First-principles data

crystal, case, theory, remark, density of states within about 0.2 eV of the Fermi level [states/eV per atom]
TaNbC2, "(110) film, about 11 Å thick ({100} on the underlying cubic axes), with Ti for the outermost Nb", PW91, doubtful, 0.383